Zr2GeSi3O12 (P2) by B3LYP (remark: doubtful: it includes the strain energy of another functional's geometry) → formation energy referenced to the P2 phases of GeSiO4 and ZrSiO4 -25.28 meV atom⁻¹